DFT results

* Cd6TiO8 in #225, at 4 GPa: MGGAC hole conductivity effective mass (directional harmonic mean) 0.876 m0
* Ag2CaSnO4 in #10: r²SCAN atomic volume 13.8 Å^3/atom
* pyrochlore In2Ge2O7, +1.5% biaxial strain in the (111) plane: PBE0 calculated electronic band gap 3.73 eV [experiment: unstrained In2Ge2O7 (C2/m): band gap 4.43 eV]
* RbPbBi in P63mc: HSE06 calculated lowest direct bandgap 0.559 eV
* CrPt5P in #123: MACE-MPA-0 (machine-learned potential) atomic volume 15.3 Å^3/atom
* InAl4PSb4 in #82: r²SCAN formation energy per atom -0.32 eV/atom
* Co2Pt2Ni3 in R-3m, -3.6% uniaxial strain along [1-100]: EAM (force field) atomic volume 11.9 Å^3/atom
* Au3AlSbAs in P21/m: TM mean density of states in a window of roughly ±0.4 eV centred on E_F 0.388 states/eV per atom
* C2N4O4Te3 in #15, +3% uniaxial strain along [100], other dimensions held: HSEsol calculated electronic band gap 1.29 eV
* Ba5SrTi4O14 in #38, at 3 GPa: LAK (remark: doubtful) hole conductivity effective mass (directional harmonic mean) 1.434 m0
* CaMoS4 in I41/a: rMS-RPBEl (remark: doubtful: it includes the strain energy of another functional's geometry) formation energy per atom -0.76 eV/atom
* BaCdPCl in #160: PET-MAD-S 1.6 (machine-learned potential) lowest zone-centre optic mode frequency (negative when imaginary) 72.45 cm⁻¹